DFT results

AlB2-type BaGa2 (P6/mmm) by DFT-LDA => calculated band gap E_g 0.0 eV
K2LaYO4 (P2/m), +2.25% shear strain between [010] and [001] by DFT (r2SCAN) => lowest zone-centre optic mode frequency (negative when imaginary) 86.67 cm-1, average electronic part of the relative permittivity 3.415, static refractive index n(0) averaged over directions 1.848
orthorhombic Ga5Sb3Se3 (Pmm2) by hybrid DFT (HSE06) => calculated band gap E_g 0.8 eV
tetragonal Ga4PAsSb2 (P-4m2) by DFT (r2SCAN) => electron band mass 0.04 m0
orthorhombic Ti2PtPd (Cmmm) by TM => electronic density of states near the Fermi level (within about 0.2 eV) 1.085 states/eV per atom, ⟨v_F⟩ 3.780 10⁵ m/s
orthorhombic Ga3AlPAs3 (Pmm2), (001)-plane biaxial strain: -3% by hybrid DFT (HSE06) => calculated E_g^dir 2.036 eV
Ta3W2N5 (P-6m2) by DFT (PBEsol) => crystal density 15.65 g/cm³, average nearest-neighbor distance 2.198 Å, a 2.899 Å, unit cell dimension c 14.29 Å, average W-site bond length (6 nearest neighbors) 2.189 Å
TiRhP (P-62m) by DFT (PBEsol) => volume 13 Å³/atom